DFT results

[r²SCAN+rVV10] one Au atom on free-standing monolayer h-BN with a single B vacancy, at 2% biaxial tension, where it lands, in a periodic sheet of 71 atoms: HOMO energy relative to the vacuum level on the atom's side = -5.41 eV, LUMO level, with the atom-side vacuum level as zero = -3.92 eV
[r²SCAN+rVV10] Fe on free-standing 1L h-BN with an H-passivated single-ring hexavacancy, one H on each of its 6 edge atoms, relaxed adsorbed position, 72 atoms per periodic cell of the sheet: HOMO energy relative to the vacuum level on the atom's side = -3.94 eV, LUMO level, with the atom-side vacuum level as zero = -2.26 eV
[r²SCAN+rVV10] Zn single atom on defective free-standing 1H-WS₂ monolayer with one missing W atom, relaxed adsorbed position, 80 atoms per periodic cell of the sheet: HOMO energy relative to the vacuum level on the atom's side = -5.58 eV, LUMO level, with the atom-side vacuum level as zero = -5.23 eV
[r²SCAN+rVV10] one Au atom on a free-standing 1H-MoSe₂ sheet with an O impurity on one Se site of the upper surface, adsorbed from above, 81-atom sheet supercell: HOMO energy relative to the vacuum level on the atom's side = -5.17 eV, LUMO level, with the atom-side vacuum level as zero = -4.59 eV
[HSE06+rVV10 on r²SCAN+rVV10 geometries] one Ta atom on free-standing monolayer 1H-WS2 with a vacancy of one W and three of its S neighbours (cut from the upper face), where it lands from above, in a periodic sheet of 77 atoms: HOMO energy relative to the vacuum level on the atom's side = -5.69 eV, LUMO level, with the atom-side vacuum level as zero = -5.03 eV
[HSE06+rVV10 on r²SCAN+rVV10 geometries] one Li adatom on free-standing monolayer h-BN with a Stone-Wales defect, adsorbed from above, 72-atom sheet supercell (remark: the atom heals the defect): HOMO energy relative to the vacuum level on the atom's side = -3.09 eV, LUMO level, with the atom-side vacuum level as zero = -1.75 eV
[r²SCAN+rVV10] one Ag atom on free-standing pristine monolayer 1H-WSe2, at 2% biaxial tension, where it lands, in a periodic sheet of 81 atoms: HOMO energy relative to the vacuum level on the atom's side = -4.30 eV, LUMO level, with the atom-side vacuum level as zero = -3.96 eV
[HSE06+rVV10 on r²SCAN+rVV10 geometries] one Mo atom on free-standing monolayer h-BN with a single N vacancy, where it lands from above, in a periodic sheet of 71 atoms: HOMO energy relative to the vacuum level on the atom's side = -4.77 eV, LUMO level, with the atom-side vacuum level as zero = -2.49 eV
[r²SCAN+rVV10] single Cu atom on freestanding monolayer 1H-WS₂ with one W and three adjacent S atoms removed from the upper face, adsorbed from above, 77-atom sheet supercell: HOMO energy relative to the vacuum level on the atom's side = -5.65 eV, LUMO level, with the atom-side vacuum level as zero = -5.34 eV
[r²SCAN+rVV10] Pd single atom on defective free-standing 1H-MoS₂ monolayer with one missing Mo atom, relaxed adsorbed position, 80 atoms per periodic cell of the sheet: HOMO energy relative to the vacuum level on the atom's side = -5.49 eV, LUMO level, with the atom-side vacuum level as zero = -4.96 eV
[r²SCAN+rVV10] one W atom on free-standing pristine monolayer h-BN, at 2% biaxial tension, where it lands, in a periodic sheet of 72 atoms: HOMO energy relative to the vacuum level on the atom's side = -3.84 eV, LUMO level, with the atom-side vacuum level as zero = -1.99 eV
[r²SCAN+rVV10] free-standing monolayer 1H-MoS2 with two neighbouring S vacancies in the upper face, in a periodic sheet of 79 atoms: highest filled level relative to the vacuum (upper face) = -6.02 eV, lowest empty level relative to the vacuum (upper face) = -4.98 eV
[r²SCAN+rVV10] one In atom on free-standing pristine hexagonal bilayer SiO2, where it lands, in a periodic sheet of 84 atoms: HOMO energy relative to the vacuum level on the atom's side = -2.99 eV, LUMO level, with the atom-side vacuum level as zero = -2.49 eV
[r²SCAN+rVV10] one Ir atom on a freestanding ML h-BN membrane with a single B-site vacancy (V_B), relaxed adsorbed position, 71 atoms per periodic cell of the sheet: HOMO energy relative to the vacuum level on the atom's side = -4.97 eV, LUMO level, with the atom-side vacuum level as zero = -2.63 eV
[HSE06+rVV10 on r²SCAN+rVV10 geometries] one Rh atom on a free-standing 1H-MoSe₂ sheet with an O impurity on one Se site of the upper surface, adsorbed from above, 81-atom sheet supercell: HOMO energy relative to the vacuum level on the atom's side = -5.13 eV, LUMO level, with the atom-side vacuum level as zero = -3.81 eV
[HSE06+rVV10 on r²SCAN+rVV10 geometries] Y (single atom) / free-standing 1L h-BN with tetravacancy (1 N + 3 adjacent atoms missing), relaxed adsorbed position, 68 atoms per periodic cell of the sheet: HOMO energy relative to the vacuum level on the atom's side = -6.38 eV, LUMO level, with the atom-side vacuum level as zero = -5.47 eV
[HSE06+rVV10 on r²SCAN+rVV10 geometries] one Sc atom on free-standing pristine monolayer 1T-ZrS2, where it lands, in a periodic sheet of 48 atoms (remark: the spin state depends on the k-mesh): HOMO energy relative to the vacuum level on the atom's side = -4.74 eV, LUMO level, with the atom-side vacuum level as zero = -4.22 eV
[HSE06+rVV10 on r²SCAN+rVV10 geometries] one Na atom on free-standing monolayer 1H-WSe2 with O in place of one Se of the upper face, where it lands from above, in a periodic sheet of 81 atoms (remark: the spin state depends on the k-mesh): HOMO energy relative to the vacuum level on the atom's side = -3.35 eV, LUMO level, with the atom-side vacuum level as zero = -3.09 eV
[HSE06+rVV10 on r²SCAN+rVV10 geometries] one Zn atom on an unsupported 1H-MoS₂ monolayer in which a single Mo is replaced with Nb, relaxed adsorbed position, 81 atoms per periodic cell of the sheet: HOMO energy relative to the vacuum level on the atom's side = -5.75 eV, LUMO level, with the atom-side vacuum level as zero = -4.42 eV
[HSE06+rVV10 on r²SCAN+rVV10 geometries] single Cs adatom on a free-standing pristine 1H-MoTe₂ monolayer, relaxed adsorbed position, 63 atoms per periodic cell of the sheet (remark: the spin state depends on the k-mesh): HOMO energy relative to the vacuum level on the atom's side = -2.98 eV, LUMO level, with the atom-side vacuum level as zero = -2.57 eV
[HSE06+rVV10 on r²SCAN+rVV10 geometries] one Pd atom on a free-standing octahedral (1T) SnS₂ monolayer missing one S atom from the upper face and a nearest S atom from the lower face, relaxed adsorbed position, 46 atoms per periodic cell of the sheet: HOMO energy relative to the vacuum level on the atom's side = -6.43 eV, LUMO level, with the atom-side vacuum level as zero = -4.79 eV
[r²SCAN+rVV10] one Cr atom on free-standing monolayer h-BN with a single B vacancy whose 3 rim atoms are replaced by O, relaxed adsorbed position, 71 atoms per periodic cell of the sheet: HOMO energy relative to the vacuum level on the atom's side = -3.09 eV, LUMO level, with the atom-side vacuum level as zero = -1.56 eV
[HSE06+rVV10 on r²SCAN+rVV10 geometries] one Cr atom on a free-standing octahedral (1T) HfSe₂ monolayer missing one Se atom from the upper face and a nearest Se atom from the lower face, relaxed adsorbed position, 46 atoms per periodic cell of the sheet (remark: the spin state depends on the k-mesh): HOMO energy relative to the vacuum level on the atom's side = -4.80 eV, LUMO level, with the atom-side vacuum level as zero = -4.53 eV
[r²SCAN+rVV10] one Pd atom on free-standing monolayer 1H-WSe2 with two neighbouring Se vacancies in the upper face, where it lands from above, in a periodic sheet of 79 atoms: HOMO energy relative to the vacuum level on the atom's side = -5.27 eV, LUMO level, with the atom-side vacuum level as zero = -4.06 eV
[HSE06+rVV10 on r²SCAN+rVV10 geometries] isolated Y atom on defective free-standing ML GaS (one V_S, upper face), adsorbed from above, 63-atom sheet supercell: HOMO energy relative to the vacuum level on the atom's side = -4.73 eV, LUMO level, with the atom-side vacuum level as zero = -3.61 eV
[r²SCAN+rVV10] one In atom on suspended single-layer 1H-MoSe₂ with a vacancy cluster of one Mo plus its six nearest-neighbour Se atoms, relaxed adsorbed position, 74 atoms per periodic cell of the sheet: HOMO energy relative to the vacuum level on the atom's side = -5.42 eV, LUMO level, with the atom-side vacuum level as zero = -5.15 eV
[HSE06+rVV10 on r²SCAN+rVV10 geometries] one Sn atom on suspended single-layer 1H-WSe₂ with a vacancy cluster of one W plus its six nearest-neighbour Se atoms, relaxed adsorbed position, 74 atoms per periodic cell of the sheet: HOMO energy relative to the vacuum level on the atom's side = -5.56 eV, LUMO level, with the atom-side vacuum level as zero = -4.88 eV
[HSE06+rVV10 on r²SCAN+rVV10 geometries] one Al atom on free-standing monolayer h-BN with a single B vacancy, at 6% biaxial tension, where it lands, in a periodic sheet of 71 atoms: HOMO energy relative to the vacuum level on the atom's side = -6.72 eV, LUMO level, with the atom-side vacuum level as zero = -1.22 eV
[HSE06+rVV10 on r²SCAN+rVV10 geometries] isolated Cr atom on defective free-standing ML 1T-SnS₂ (one V_S, upper S sublayer), adsorbed from above, 47-atom sheet supercell: HOMO energy relative to the vacuum level on the atom's side = -5.85 eV, LUMO level, with the atom-side vacuum level as zero = -5.12 eV
[HSE06+rVV10 on r²SCAN+rVV10 geometries] free-standing defect-free H-phase WSe₂ monolayer with one Mo adatom, at 6% biaxial tensile strain, relaxed adsorbed position, 81 atoms per periodic cell of the sheet (remark: the spin state depends on the k-mesh): HOMO energy relative to the vacuum level on the atom's side = -4.53 eV, LUMO level, with the atom-side vacuum level as zero = -4.19 eV
[r²SCAN+rVV10] one Sn atom on free-standing monolayer 1T-PtSe2 with one Se vacancy in the upper face, where it lands from above, in a periodic sheet of 47 atoms: HOMO energy relative to the vacuum level on the atom's side = -5.51 eV, LUMO level, with the atom-side vacuum level as zero = -5.01 eV
[HSE06+rVV10 on r²SCAN+rVV10 geometries] one Pt atom on an unsupported 1H-MoS₂ monolayer in which a single Mo is replaced with Re, relaxed adsorbed position, 81 atoms per periodic cell of the sheet (remark: the spin state depends on the k-mesh): HOMO energy relative to the vacuum level on the atom's side = -4.59 eV, LUMO level, with the atom-side vacuum level as zero = -4.15 eV